HSE06 predicts that a substitutional hydrogen impurity at the oxygen site (5-fold site) in CaGeO₃ perovskite (space group Pnma) (x_H = 4.17%) has a computed largest gap near EF of 3.716 eV and a computed energy separation between the highest filled and lowest empty states of 0.000 eV.